[r2SCAN on r2SCAN+rVV10 geometries] amorphous organosilicate dielectric (SiCOH) with a CH2 bridge fraction of 0.25 (model composition Si32C16O48H32), reaction Si-O + H2S → Si-SH + H-O of one molecule with one Si-O bond, at the bond with the lowest TS energy found (remark: barely checked against measurements; the glass is a bond-switching model; probably about 0.2 eV too low, to judge by coupled cluster on molecules): reaction barrier measured from the molecule's most stable state beside the bond = 1.60 eV
[LDA] tetragonal (P42/nmc) Hf0.5Zr0.5O2 with Y on 6.25% of the cation sites and W on 3.12% of the cation sites, stress-free, one quasi-random Zr15Hf14Y2WO64 cell (remark: not checked against measurements): tr(ε_∞)/3 = 5.41
[HISS] 4H-CSi in P6_3mc, complex of a vacancy on the C sublattice and a N substitutional on C (V_C–N_C), hk configuration on the C sublattice, M = 0 μB (q = +3) and 1 μB (q = +2), metastable geometry in the +2 charge state (remark: the pair isn't bound at some charges; this method missed its lab check): charge-state transition level (3+/2+) referenced to the VBM = 1.52 eV, charge-state transition level (3+/2+) under the CBM = 2.16 eV
[r2SCAN ΔSCF on r2SCAN+rVV10 geometries] bare GaAs(110), surface Ga atom (bonded to 3 As, and to I of the adsorbate; 0.2 Å below the adsorbate-free surface's top heavy atom) beside reacted SiH2I2 (split into H2ISi (on As) and I (on Ga)), coverage 0.74 per nm² (remark: its lab check passed, but had no case like this; its calibration, in a metal, may not carry over; other products may be lower): Ga 2p3/2 BE (vs. E_vac of the adsorbate-free surface, one-point calibration to experiment) = 1122.01 eV
[r2SCAN+rVV10] single Cd atom on Se-deficient freestanding monolayer 1T-HfSe2, with a closest pair of Se atoms removed from the top and bottom surfaces, as adsorbed: Bader charge of Cd = 0.01 e, r_min(Cd–Hf) = 3.08 Å
[DD-PBE0 on HSE06 geometries] ordered Hf0.5Zr0.5O2 in Pc, complex of an interstitial H atom and a W substitutional on Hf (H_i–W_Hf), polar orthorhombic phase, Hf and Zr in alternate (001) planes, charge -2, spin 1/2, about C1 symmetry, nucleus: Zr with 7 O at 2.03 to 2.35 Å, 3.76 Å from the atom with the most spin: ∫(ρ↑ − ρ↓) dV over the atom's Voronoi cell = 0.005 electrons
[HSE06 ΔSCF] amorphous HfO2 on amorphous SiO2, Hf atom (bonded to 5 O at 1.94 to 2.12 Å; 3.2 Å from the defect's centre; 1.4 Å into the amorphous HfO2 from the interface) at an O vacancy with added 2 H (charge +4; 0.3 Å into the amorphous HfO2 from the interface) in a stack (remark: atoms' shifts narrowly missed their lab check; one small model of the interface; includes a wider rearrangement of the stack; an unsure alignment; the passivant doesn't stay bonded at the defect; the frozen core made Hf's shifts 21% too large in test molecules): Hf 4f binding energy shift relative to the average inside the defect-free amorphous HfO2 = 1.27 eV
[PBEsol] solute Ag atom at the coincidence boundary between the (0001) faces of Ru and Ti, area per solute 1.01 nm², surface cell ratio 16:13, relative rotation 13.9°, residual Ti strain 2.2% / 2.2% (remark: the same calculation in r2SCAN missed its lab check; an idealized interface, with no sites tried inside the Ti; a lower structure may exist; the conductor would break within itself first): solute-induced change in the work of separation per solute atom in the Rice-Wang model, solute on the Ti side after fracture (negative = embrittling) = -1.31 eV
[r2SCAN on r2SCAN+rVV10 geometries] fluorinated anatase TiO2(101) slab with F densities of 5.2 nm⁻² (terminal) and 5.2 nm⁻² (bridging), surface Ti atom (bonded to 2 F and 4 O, and to O of the adsorbate; 1.4 Å below the adsorbate-free surface's top heavy atom) beside intact adsorbed iPrOH, coverage 0.86 × 10¹⁴ cm⁻²: Bader charge on Ti in the ground state = 2.39 e
[PBEsol] GaN in the flat-layer P6_3/mmc-type hexagonal structure (planarity imposed), with Ca on 16.7% and Sn on 16.7% of cation sites, fully relaxed Ga32Ca8Sn8N48 supercell, one special quasi-random structure (remark: not checked against measurements): a-axis length = 3.497 Å, cell parameter c = 4.698 Å
[LAK on r2SCAN geometries] a-InGaO (In:Ga = 3:1), In atom (bonded to 6 O; 3.90 Å from the defect) at an O vacancy holding one H (charge +1; as H on metal; the missing O was bonded to 4 In; nearest metals In at 1.9 Å, In at 2.3 Å, In at 2.6 Å, In at 2.8 Å and In at 3.3 Å) (remark: such values missed their lab check, which had only other elements; a learned potential made the glass): ¹¹⁵In quadrupolar coupling constant C_Q = -294 MHz
[r²SCAN] a-GaZnO (Ga:Zn = 1:2), Ga atom (bonded to 4 O; 3.89 Å from the defect) at an O vacancy (charge +2; the missing O was bonded to 1 Ga and 3 Zn; nearest metals Zn at 2.3 Å, Zn at 2.8 Å, Zn at 3.3 Å, Zn at 3.3 Å and Zn at 3.6 Å) (remark: not checked against measurements; a learned potential made the glass; includes a lasting rearrangement of the glass; without the cell's charged background, about 0.2 eV higher per unit of positive charge; with the core hole its sign may differ): initial-state gallium 1s core-electron binding energy minus its mean value in the film without defects = 0.13 eV, defect-induced initial-state shift in the Ga 1s binding energy of the same atom = 0.19 eV